First-principles data

Compound  Symmetry  Theory  Theoretical band gap of the free-standing monolayer [eV]
TlTa2Se4  P3m1  vdW-DF-cx  0.00
Pb₂(BF₄)IF₂  Cmm2  optB86b-vdW  2.55
TiNI  Pca21  r²SCAN+rVV10  1.21
AlZrO₂N  P3m1  rev-vdW-DF2  1.84
tetragonal SnO  -  optB86b-vdW  3.07
Mg(NH2)Br  C2221  r²SCAN+rVV10  5.01
LiGa₂S₂Br  P3m1  r²SCAN  0.63
Ta₂Te  P4/nmm  r²SCAN+rVV10  0.00
HSi₂O₃Cl  R3  r²SCAN+rVV10  7.44
β-In₂Se₃  -  r²SCAN+rVV10  0.78
Bi₃Se₄  R3̄m  r²SCAN+rVV10  0.00
LiCN  P4/nmm  rev-vdW-DF2  5.34